{"formula": "IGZO", "case": "O primary knock-on atom (PKA), layered, Ga/Zn-ordered, axes b < a < c, PKA bonded to 1 Ga and 3 In, 182-atom supercell, 0 K, recoil ~3° off [010], 43° from the closest bond direction, impact parameter 0.2 Å to the O atom 3.3 Å ahead, single trajectory, recoil energy 15.7 eV", "xc": "r2SCAN molecular dynamics", "remark": "may be off, as a trajectory didn't conserve energy well", "closest In-In approach in the cell [Å]": 3.10, "closest In-O approach in the cell [Å]": 1.68, "closest In-Zn approach in the cell [Å]": 3.15, "closest O-O approach in the cell [Å]": 1.34, "closest O-Zn approach in the cell [Å]": 1.66, "closest Zn-Zn approach in the cell [Å]": 2.71}